Q: What does rev-vdW-DF2 give for AlCu$_{5}$ (P$\bar{6}$2m, hexagonal) (remark: doubtful: it includes the strain energy of another functional's geometry)?
A: The enthalpy of formation is -0.1 eV atom⁻¹.